| formula | system | method | highest harmonic wavenumber [cm-1] |
|---|---|---|---|
| aqueous [Co(C6H4O7)(H2O)3]⁻ | octahedral, singlet, ligand bound by 1 alcohol O and 2 carboxyl O; ligand, in any protonation state: citrate | B3LYP-D4/C-PCM with no outer waters | 3804 |